## BaTcN<sub>3</sub> [Cmcm]
r2SCAN+rVV10 results
energy of formation: -0.56 eV/atom

## PbZn<sub>4</sub>SSe<sub>4</sub> [I-4m2]
DFT-PBEsol results
energy of formation: -0.57 eV/atom

## BiSb<sub>3</sub>STe<sub>5</sub> [Pm]
r2SCAN+rVV10 results
energy of formation: -0.19 eV/atom

## HfPt<sub>2</sub> [I4/mmm]
PET-OMat-S (machine-learned potential) results
energy of formation: -1.08 eV/atom